First-principles data

| compound | symmetry | measured | functional | remark | result |
|---|---|---|---|---|---|
| molybdenum silicide (Mo$_{2}$Si) | No. 140 | - | DFT (r2SCAN) | - | B$_{0}$ 260 GPa |
| monoclinic NbTe$_{2}$ | - | - | r2SCAN+rVV10 | - | work of adhesion W$_{ad}$ on MgO(001) (r2SCAN+rVV10) 0.35 J m⁻²; excess energy per unit area of the interface with MgO(001) (r²SCAN with rVV10 nonlocal correlation) 1.15 J m⁻² |
| TiO$_{2}$(110) (P4$_{2}$/mnm) on top of cubic GaSb(110) | - | - | r2SCAN+rVV10 | - | work of separation W$_{sep}$ 0.292 J m⁻²; shortest distance across the interface 1.89 Å; interfacial dipole energy 1.06 eV |
| 1L-SnSe/1L-HfS$_{3}$ | - | - | HSE06 with r2SCAN's spin-orbit shift | unreliable, as it has next to no gap | computed E$_{g}$(HfS$_{3}$) 1.94 eV; computed E$_{g}$(SnSe) 1.51 eV |
| body-centered cubic Na(100) on top of hexagonal Na$_{3}$P(0001) | - | - | r2SCAN+rVV10 | this method failed a lab check: work of separation | work of separation W$_{sep}$ 0.428 J m⁻² |
| pretulite (ScPO$_{4}$) | - | density 3.7 g/cm³ (tetragonal) | DFT (r2SCAN) | - | density ρ 3.69 g/cc; formation energy with respect to competing phases -151 meV/atom; atomisation energy per atom 6.29 eV per atom |
| P4/nmm PaAs2(001) on Pm-3m ScF3(110), fit 2 | - | - | r2SCAN+rVV10 | - | shortest distance across the interface 2.28 Å; interfacial dipole energy -1.58 eV |
| P42/mnm MgF2(100) on P4/nmm BaHfN2(001) | - | - | r2SCAN+rVV10 with HSE06 band edges | - | valence band discontinuity ΔE$_{v}$ (positive if higher in MgF$_{2}$) -8.66 eV; conduction band discontinuity ΔE$_{c}$ (positive if higher in MgF$_{2}$) -1.17 eV |
| hexagonal NaO(10$\bar{1}$0) contacted by fcc Cu(110) | - | - | r2SCAN+rVV10 with HSE06 band edges | this method failed a lab check: a barrier's change between two metals on one substrate | electron Schottky barrier 1.72 eV; hole Schottky barrier 2.26 eV |
| cubic YH$_{2}$(111) on top of TiSi$_{2}$(021) (Cmcm), lattice match 3 | - | - | r2SCAN+rVV10 | - | work of separation W$_{sep}$ 1.86 J m⁻²; shortest distance across the interface 1.85 Å; work function of YH$_{2}$ minus that of TiSi$_{2}$ -1.95 eV |
| rhombohedral Bi$_{2}$Te$_{3}$(0001) deposited on monoclinic ScAl$_{3}$N$_{4}$(010) [wurtzite (11-20)] | - | - | r2SCAN+rVV10 with HSE06 band edges | - | valence band discontinuity ΔE$_{v}$ (positive if higher in Bi$_{2}$Te$_{3}$) 0.728 eV; conduction band discontinuity ΔE$_{c}$ (positive if higher in Bi$_{2}$Te$_{3}$) -4.05 eV |
| hexagonal CaIn$_{2}$P$_{2}$(0001) on top of cubic GaP(111)B | - | - | r2SCAN+rVV10 | - | work of separation W$_{sep}$ 1.99 J m⁻²; shortest distance across the interface 2.48 Å; interfacial dipole energy -1.04 eV |